When orthorhombic YPtAl (Pnma) is calculated with r2SCAN meta-GGA, the magnetization M is 0.00 Bohr magnetons per atom.
We ran DFT (PBE) on tetragonal Hf$_2$AlGe$_2$ (P4/mbm) and found that its magnetization M is 0.00 Bohr magnetons per atom.
We ran r²SCAN+U on orthorhombic MnPuF$_6$ (Cmcm) (remark: the magnetic order is undecided) and found that its magnetization M is 1.12 Bohr magnetons per atom.
We ran r2SCAN meta-GGA on L12 YPd$_3$ (Pm$\bar{3}$m) and found that its magnetization M is 0.00 Bohr magnetons per atom.
When monoclinic Nb$_4$O$_5$Cl$_8$ (C2) is calculated with r²SCAN+rVV10, the magnetization M is 0.00 Bohr magnetons per atom.
We ran r2SCAN meta-GGA on orthorhombic Ca$_2$Co$_2$SiC (Immm) and found that its magnetization M is 0.00 Bohr magnetons per atom.
When rhombohedral LiTh$_2$N$_3$ (R$\bar{3}$m) is calculated with r2SCAN meta-GGA, the magnetization M is 0.00 Bohr magnetons per atom.
When rhombohedral calcium hexafluoroplatinate (R$\bar{3}$) is calculated with r²SCAN+rVV10, the magnetization M is 0.00 Bohr magnetons per atom.
When BaOsO3 (Pm-3m) is calculated with r2SCAN meta-GGA, the magnetization M is 0.00 Bohr magnetons per atom.
When monoclinic Ce$_2$Cr$_4$Al$_3$C$_3$ (C2/m) is calculated with r2SCAN meta-GGA, the magnetization M is 0.00 Bohr magnetons per atom.
When tetragonal Tc$_2$Al$_5$ (P4/mbm) is calculated with r2SCAN meta-GGA, the magnetization M is 0.00 Bohr magnetons per atom.
We ran r²SCAN+U on tetragonal Tl$_3$Cr(O$_2$)$_4$ (I$\bar{4}$2m) and found that its magnetization M is 0.00 Bohr magnetons per atom.
When hexagonal Sc$_3$Ni$_3$GeAs$_2$ (P$\bar{6}$2m) is calculated with r2SCAN meta-GGA, the magnetization M is 0.00 Bohr magnetons per atom.
We ran r2SCAN meta-GGA on orthorhombic tricobalt phosphide (Cmcm) and found that its magnetization M is 0.00 Bohr magnetons per atom.
We ran DFT (PBE) on cubic LiScIr$_2$ (Fm$\bar{3}$m) and found that its magnetization M is 0.00 Bohr magnetons per atom.
When Cr2IrB2 (Cmmm) is calculated with r2SCAN meta-GGA, the magnetization M is 0.00 Bohr magnetons per atom.